When ScTi2Ru3 (P4/mmm) is calculated with PET-MAD-S 1.6 (machine-learned potential), the Hill-averaged shear modulus GH is 81.59 GPa, the E_Hill is 209.3 GPa, the C11 is 366.8 GPa, the C12 is 65.50 GPa, the C13 is 59.30 GPa and the C33 is 343.9 GPa.
We ran DFT (PBEsol) on the Nb3WMo2 (010) surface (Cm, monoclinic) (9.6 Å film) and found that its density of electronic states g(E) within roughly 0.2 eV on either side of the Fermi level is 1.092 states/eV per atom.